r2SCAN+rVV10 predicts that TaTe3 in P21/m has an elastic modulus c46 of 1.0 GPa.

r2SCAN gives NiCoCr2 in Pmmm (remark: metallic, and in good metals electrons carry most of the heat) a Pugh ratio (K/G) of 1.43, a longitudinal sound velocity of 5.55 km s⁻¹, a shear wave velocity of 3.34 km s⁻¹, an average speed of sound of 3.69 km s⁻¹, a Debye temperature TD of 483 K and a minimal lattice thermal conductivity (k_min) of 1.3 W/(m·K).

r2SCAN gives dicalcium stannate (Ca2SnO4) in Pccn an average electron effective mass of 0.44 m0.

r2SCAN predicts that Zn12Au6Ba in R-3m has an average QTAIM atomic volume of Ba of 27.7 Å3, an average QTAIM atomic volume of Au of 23.1 Å3 and an average QTAIM atomic volume of Zn of 14.8 Å3.

r2SCAN gives Co4La in I4/mmm a La 5d partial density of states at the Fermi level per eV per La atom of 0.44, a La 4f partial density of states at the Fermi level per eV per La atom of 0.072 and a Co 3d partial density of states at the Fermi level per eV per Co atom of 0.58.

r2SCAN+U predicts that Na2ZnNiF6 in P21/c has an average spin moment per Ni atom including induced moments of 2 μ_B.

r2SCAN+rVV10 gives Bi3Y8AsTe4 in R-3m an average QTAIM atomic volume of Y of 17.1 Å3, an average QTAIM atomic volume of Bi of 42.7 Å3, an average QTAIM atomic volume of As of 36.1 Å3 and an average QTAIM atomic volume of Te of 41.6 Å3.

r2SCAN predicts that AuNiY2C in P4/mmm has a nearest-neighbour bond length d(Ni–C) of 1.83 Å, a nearest-neighbour bond length d(Y–C) of 2.50 Å and a nearest-neighbour bond length d(Y–Au) of 3.09 Å.

r2SCAN gives Ru2Y2B2C in C2/m a reflectance at 450 nm of 43 %, a reflectance at 550 nm of 46 %, a reflectance at 633 nm of 47 % and a reflectance at 650 nm of 47 %.

r2SCAN gives Hf2S3 in Cc an elastic modulus c11 of 163 GPa, an elastic modulus c12 of 50.2 GPa, an elastic modulus c13 of 59.6 GPa, an elastic modulus c22 of 162 GPa, an elastic modulus c23 of 58.8 GPa and an elastic modulus c33 of 143 GPa.

r2SCAN gives PtMgBiO6 in P4_2nm an elastic modulus c11 of 203 GPa, an elastic modulus c12 of 155 GPa, an elastic modulus c13 of 115 GPa, an elastic modulus c33 of 343 GPa, an elastic modulus c44 of 72.4 GPa and an elastic modulus c66 of 153 GPa.

r2SCAN + SOC predicts that NiZnLa2O6 in C2/m has a band gap Eg including spin-orbit coupling (r2SCAN) of 1.15 eV.